{"formula": "SnSi3CGe3", "sg": "Pmm2", "xc": "DFT (PBEsol)", "density of states within about 0.4 eV of the Fermi level [states/eV per atom]": 0.197}
{"formula": "EuKSiS4", "sg": "P21/m", "case": "neutral Si monovacancy (V_Si), 28 atoms per supercell", "xc": "HSE06 hybrid DFT", "density of states within about 0.4 eV of the Fermi level [states/eV per atom]": 0.174, "spin polarisation near the Fermi level [%]": 86.52, "net spin moment of the cell [μB]": 24, "largest spin moment on one atom [μB]": 6.506}